Compound & Case & Functional & Remark & Result \\
\hline
N-on-O substitutional defect near the amorphous HfO$_2$/amorphous In$_3$GaZn$_2$O$_8$ heterointerface & a-In$_3$GaZn$_2$O$_8$ side, 2.6 Å from interface 1, local coordination 3 In + 1 Zn & HISS & one site in one model; includes a wider rearrangement of the stack; not converged with the cell's size; its depth differs with its charge; the same calculation in HSE06 missed its lab check & thermodynamic transition level ε(+5/+4) relative to the valence band maximum of amorphous In$_3$GaZn$_2$O$_8$ 2.19 eV \\
interstitial oxygen near the interface between amorphous Al$_2$O$_3$ and the underlying amorphous In$_3$GaZn$_2$O$_8$ & on the amorphous In$_3$GaZn$_2$O$_8$ side of interface 2 at 2.6 Å, 1 O + 1 Zn neighbours in the +1 state and 1 Ga + 1 In + 1 Zn in the -2 state & hybrid DFT (HSE06) & one site in one model; the glass itself may hold the carrier; its depth differs with its charge; this method missed its lab check & thermodynamic transition level ε(0/-2) relative to the valence band maximum of amorphous In$_3$GaZn$_2$O$_8$ 1.36 eV; (0/-2) charge transition level below the CBM of amorphous In$_3$GaZn$_2$O$_8$ 0.91 eV; thermodynamic transition level ε(0/-2) relative to the valence band maximum of amorphous Al$_2$O$_3$ 1.85 eV; (0/-2) charge transition level below the CBM of amorphous Al$_2$O$_3$ 3.59 eV \\